{"compound": "gas-phase reaction Pt(CH₃)Cl(CO)₂ + HCl → PtCl₂(CO)₂ + CH₄", "method": "PW6B95-D3(BJ)//ωB97X-D3(BJ)", "remark": "the same calculation in ωB97M-V missed its lab check on transition metals' reaction enthalpies", "enthalpy change of the reaction at 298 K [kJ mol⁻¹]": -70.7}
{"compound": "a-InGaZnO (In:Ga:Zn = 1:3:6)", "system": "Zn atom (bonded to 3 O; 3.82 Å from the defect) at an O vacancy (charge +2; the missing O was bonded to 1 In, 1 Ga and 2 Zn; nearest metals Ga at 2.2 Å, Zn at 2.2 Å, Zn at 2.3 Å, In at 2.5 Å and Zn at 2.9 Å)", "method": "HSE06 on r2SCAN geometries", "remark": "such values missed their lab check; a learned potential made the glass", "⁶⁷Zn NMR quadrupolar coupling parameter C_Q [MHz]": 59.4}